With DFT (r2SCAN), we obtain for Au7In3 (P-3c1) an Im ε_inter at ħω = 3 eV of 7.7 and an Im ε_inter at ħω = 5 eV of 4.4.
With DFT (r2SCAN), we obtain for La2PdZn3 (Pmm2) an Im ε_inter at ħω = 0.5 eV of 115, an Im ε_inter at ħω = 0.75 eV of 74, an Im ε_inter at ħω = 1 eV of 46, an Im ε_inter at ħω = 1.25 eV of 27, an Im ε_inter at ħω = 1.5 eV of 18 and an Im ε_inter at ħω = 2 eV of 11.
Calculations on MgPd3H (No. 221) with DFT (r2SCAN) yield an Im ε_inter at ħω = 3 eV of 12 and an Im ε_inter at ħω = 5 eV of 3.4.
With DFT (r2SCAN), we obtain for BaCa2Ag2 (I4/mmm) an Im ε_inter at ħω = 0.5 eV of 65, an Im ε_inter at ħω = 0.75 eV of 44, an Im ε_inter at ħω = 1 eV of 34, an Im ε_inter at ħω = 1.25 eV of 30, an Im ε_inter at ħω = 1.5 eV of 15 and an Im ε_inter at ħω = 2 eV of 5.4.
Calculations on Ca3Ag11 (Immm) with DFT (r2SCAN) yield an Im ε_inter at ħω = 0.5 eV of 94, an Im ε_inter at ħω = 0.75 eV of 56, an Im ε_inter at ħω = 1 eV of 38, an Im ε_inter at ħω = 1.25 eV of 22, an Im ε_inter at ħω = 1.5 eV of 13 and an Im ε_inter at ħω = 2 eV of 6.8.
With r²SCAN+rVV10, we obtain for MgBi2 (No. 12) an Im ε_inter at ħω = 3 eV of 15 and an Im ε_inter at ħω = 5 eV of 5.7.
Calculations on Sr3Au2Zn4 (No. 12) with DFT (r2SCAN) yield an Im ε_inter at ħω = 3 eV of 3.8 and an Im ε_inter at ħω = 5 eV of 3.9.
Calculations on AuBiAs2 (No. 12) with DFT (r2SCAN) yield an Im ε_inter at ħω = 3 eV of 13 and an Im ε_inter at ħω = 5 eV of 6.7.
With DFT (r2SCAN), we obtain for LaYMg2 (No. 123) an Im ε_inter at ħω = 3 eV of 10 and an Im ε_inter at ħω = 5 eV of 4.0.
With DFT (r2SCAN), we obtain for YPd4Sn12 (No. 204) an Im ε_inter at ħω = 3 eV of 14 and an Im ε_inter at ħω = 5 eV of 4.6.
Calculations on Ca2Pd3Ga4Ge (P-4m2) with DFT (r2SCAN) yield an Im ε_inter at ħω = 0.5 eV of 86, an Im ε_inter at ħω = 0.75 eV of 59, an Im ε_inter at ħω = 1 eV of 45, an Im ε_inter at ħω = 1.25 eV of 23, an Im ε_inter at ħω = 1.5 eV of 17 and an Im ε_inter at ħω = 2 eV of 14.
Calculations on BaAgO2 (No. 123) with DFT (r2SCAN) yield an Im ε_inter at ħω = 3 eV of 1.7 and an Im ε_inter at ħω = 5 eV of 1.9.